Simulation summary

| Crystal | Space group | Method | Result |
|---|---|---|---|
| CaB5O8(OH)·H2O | P21/c | r2SCAN+rVV10 | B/G 1.75; longitudinal elastic wave velocity (vl) 6.23 km/s; sound velocity vT (shear mode) 3.55 km/s; average sound velocity 3.94 km/s; Debye temperature 556 K; minimum phonon thermal conductivity 1.7 W/m-K |
| hexagonal Ni2Pt3Ga3 | P63/mcm, hexagonal | r²SCAN | hyperbolic bandwidth 0.00 eV; ⟨ε2^inter⟩ (800–2500 nm) 25 |